{"formula": "trigonal Ga3Al3P5Sb", "sg": "P3m1", "case": "Si replacing Al (SiAl) (site 1 of 3), 1 in 9", "xc": "DFT-PBEsol", "calculated gap between filled and empty levels [eV]": 0.000}
{"formula": "cubic Ag4InBi", "sg": "F-43m", "case": "Pb replacing In (PbIn), 1 in 4", "xc": "DFT-PBEsol", "calculated gap between filled and empty levels [eV]": 0.000}